First-principles data

| Crystal | Symmetry | Functional | Remark | Orientationally averaged effective hole mass (harmonic average) [m₀] |
|---|---|---|---|---|
| Ta<sub>2</sub>Zn<sub>3</sub>O<sub>8</sub> | No. 64 | r2SCAN+D3(BJ)-ATM | doubtful | 2.701 |